Computed values

## rutile stannic oxide, substitutional Ga impurity at the Sn site, in its lowest form at each charge
DD-r2SCAN results
remark: the supercell may bias an open shell's anisotropy; not checked against measurements
lowest principal elastic dipole moment at charge 0 (positive sign: defect expands the lattice): -10.2 eV
middle principal value of the elastic dipole tensor P_ij at q = 0 (positive = expands the crystal): -6.7 eV
elastic dipole tensor, max. principal value (q = 0, > 0 for expansion): 2.6 eV

## the gas-phase dissociation CuHCl → CuCl + H
PBE0-D3(BJ)//ωB97X-D3(BJ) results
remark: not checked against measurements; the double hybrid and the other functionals disagree
dissociation energy at 0 K: 1.48 eV

## tantalum disilicide (TaSi2) (P6_422, No. 181), (11-20)-oriented surface, outer planes as cut: Si2/Ta2Si2/TaSi2/Si2 at depths of 0.0/0.1/1.3/2.4 Å
RPBE//rev-vdW-DF2 results
remark: not checked against measurements
specific surface energy: 1.87 J/m²

## the gas-phase reaction Ti(iBu)Cl3 → TiHCl3 + Me2C=CH2
r2SCAN-D4//PBE0-D3(BJ) results
remark: not checked against measurements; the saddle lies below the separated products
one-step enthalpic barrier at 298 K: 111.6 kJ/mol

## the reaction acac* + NH3* → Hacac* + NH2* on Mo(110), Hacac: acetylacetone (enol), acac: acetylacetonate
optB88-vdW//rev-vdW-DF2 results
remark: not checked against measurements
energy change of the surface reaction, each species adsorbed on its own: 0.54 eV

## HI adsorbed on α-cristobalite SiO2(101) with 2.4 –OSi(CH3)3 and 2.4 –OH per nm², coverage 0.61 per nm², intact
ωB97M-V//r2SCAN+rVV10 results
remark: not checked against measurements; one of several forms of this termination
adsorption energy, defined as E(adsorbate/surface) − E(surface) − E(free adsorbate): -0.37 eV

## a-Ga-Zn-O (cation ratio Ga:Zn = 2:1), O atom (bonded to 1 Ga and 2 Zn; 3.15 Å from the defect) at an O vacancy (charge 0; the missing O was bonded to 1 Ga and 2 Zn; nearest metals Zn at 1.3 Å, Ga at 1.8 Å, Zn at 2.8 Å, Ga at 3.0 Å and Zn at 3.1 Å)
r²SCAN results
remark: not checked against measurements; a learned potential made the glass; includes a lasting rearrangement of the glass; with the core hole its sign may differ
ΔE_B(O 1s, initial state) with respect to the pristine-film O average: -0.24 eV
initial-state chemical shift of the O 1s XPS binding energy from the same atom's defect-free value: 0.19 eV

## the gas-phase abstraction Ru(Me-amd)2(CO)2 + H → Ru(CH3NC(CH2)NCH3)(Me-amd)(CO)2 + H2, Me-amd: N,N'-dimethylacetamidinate
transition-state theory with Eckart tunneling on ωB97M-V//ωB97X-D3(BJ) results
remark: not checked against measurements
log10 of the high-pressure-limit rate constant (cm³ molecule⁻¹ s⁻¹) at 100 °C: -15.5
log10 of the high-pressure-limit rate constant (cm³ molecule⁻¹ s⁻¹) at 200 °C: -14.7
log10 of the high-pressure-limit rate constant (cm³ molecule⁻¹ s⁻¹) at 300 °C: -14.1
log10 of the high-pressure-limit rate constant (cm³ molecule⁻¹ s⁻¹) at 400 °C: -13.6